Calculated properties

Monte Carlo on r2SCAN's valleys run on tetragonal Ba2InHO3 (space group P4/nmm), bands: r2scan, direction: fastest, kelvin: 300, field: 100, length: 50 (remark: still rising where the simulation ends) finished: peak drift velocity vp of electrons = 1.33 10⁷ cm/s